Calculated properties

Q: What does optB88-vdW give for PtSSe in C2/m (uniaxial strain ε = -1.5% along [001]) (remark: doubtful)?
A: The DOS within ~0.2 eV of E$_{F}$ is 0.116 states/eV per atom.

Task: estimate the DFT (PBE) result for NaSi in C2/c ((001) biaxial strain, ε = +0.8%).
Answer: direction-averaged hole mass m$_{h}$ (harmonic mean) 0.666 m_e

Q: What does hybrid DFT (HSE06) give for MgHgIn$_{4}$S$_{8}$ in F$\bar{4}$3m ((110) biaxial strain, ε = +4.5%)?
A: The theoretical direct gap E$_{g}$,dir is 1.419 eV.

Task: estimate the DFT (r2SCAN) result for Au$_{2}$ZnSnTe$_{4}$ in I$\bar{4}$2m ([110], [001] shear strain component = +3.38%) (remark: doubtful: it includes the strain energy of another functional's geometry).
Answer: energy difference ΔE with respect to the unstrained lattice 2.692 meV atom⁻¹

Task: estimate the PBE+U result for LaMnF$_{6}$ in P4$_{2}$/mcm.
Answer: a 5.128 Å and unit-cell edge length c 8.435 Å

Task: estimate the GLLB-SC result for Ga5Al3N8 in Cm.
Answer: electron effective mass m* 0.24 m_e

Task: estimate the DFT (PBE) result for Hf$_{5}$NbC$_{6}$ in C2/m ((001) biaxial strain, ε = +1.2%).
Answer: cell volume per atom 13 Å³/atom

Task: estimate the DFT (r2SCAN) result for Pt$_{4}$GeSi$_{3}$ in Pmc2$_{1}$ (uniaxial strain ε = +2% along [010]).
Answer: energy difference ΔE with respect to the unstrained lattice 3.361 meV atom⁻¹ and longitudinal stress in uniaxial tension (+) or compression (−) 3.667 GPa

Task: estimate the DFT-LDA result for Co$_{2}$NiAl$_{6}$ in P$\bar{3}$m1 (with the lattice vectors of Co$_{2}$NiSi$_{6}$).
Answer: DOS within ~0.2 eV of E$_{F}$ 0.499 states/eV per atom

Q: What does DFT (PBEsol) give for tetragonal perovskite SrHfO$_{3}$?
A: The cell volume per atom is 14 Å³/atom.

Q: What does revPBE give for EuTlSSe in R3m (on the lattice of YbTlSSe)?
A: The ⟨v$_{F}$⟩ is 1.856 10⁵ m/s and the max. atomic spin moment m$_{s}$ is 6.447 μB.

Task: estimate the MACE-MPA-0+D3(BJ) (machine-learned potential) result for Cd$_{4}$HgS$_{5}$ in Cm.
Answer: lowest zone-center optical phonon frequency (negative if imaginary) 27.02 cm⁻¹

Q: What does DFT-LDA give for KCo$_{2}$SbAs in I4mm (uniaxial strain ε = -2.25% along [001])?
A: The DOS within ~0.2 eV of E$_{F}$ is 0.442 states/eV per atom.

Task: estimate the hybrid DFT (HSE06) result for PbCdSeTe in R3m (at 6 GPa).
Answer: theoretical direct gap E$_{g}$,dir 1.336 eV

Q: What does RPBE give for Sr₂HfRuO₆ in C2/m, no. 12?
A: The total magnetic moment per atom is 0.2 μB per atom.

Q: What does DFT (PBEsol) give for AuTlSeTe in P3m1 (at 2 GPa) (remark: doubtful)?
A: The DOS within ~0.2 eV of E$_{F}$ is 0.310 states/eV per atom.

Task: estimate the PET-OMat-S (machine-learned potential) result for PtNi3GeSi3 in Pm.
Answer: ΔH$_{f}$ -0.5 eV atom⁻¹

Q: What does DFT (r2SCAN) give for antiperovskite Mn$_{3}$GaC (remark: doubtful)?
A: The polycrystalline P-wave velocity is 6.094 km s⁻¹, the speed of sound (shear waves, polycrystal) is 3.645 km s⁻¹ and the Θ$_{D}$ (elastic) is 517.0 K.

Task: estimate the DFT (PBE) result for Rb$_{4}$SeS$_{4}$ in P$\bar{4}$3m.
Answer: cell volume per atom 35 Å³/atom

Task: estimate the DFT (PBE) result for Hf$_{2}$ZrTiO$_{8}$ in C222 (+3.6% biaxial strain in (001), no Poisson relaxation).
Answer: theoretical direct gap E$_{g}$,dir 2.816 eV

Task: estimate the WC result for MgScGaO4 in R3m (remark: doubtful: it includes the strain energy of another functional's geometry).
Answer: ΔH$_{f}$ -2.9 eV atom⁻¹

Task: estimate the PET-OMat-S (machine-learned potential) result for TaSi$_{4}$C$_{5}$ in R3m.
Answer: G$_{VRH}$ 112.2 GPa, isotropic Young's modulus in the Voigt–Reuss–Hill (VRH) scheme 283.7 GPa, second-order elastic constant C$_{11}$ 409.3 GPa, second-order elastic constant C$_{12}$ 103.0 GPa, second-order elastic constant C$_{13}$ 79.90 GPa and second-order elastic constant C$_{33}$ 464.7 GPa

Task: estimate the MACE-MPA-0 (machine-learned potential) result for TiRuO$_{4}$ in P$\bar{4}$2$_{1}$m.
Answer: cell volume per atom 11 Å³/atom

Q: What does DFT-LDA give for α-Sn in Fd-3m?
A: The DOS within ~0.2 eV of E$_{F}$ is 0.087 states/eV per atom.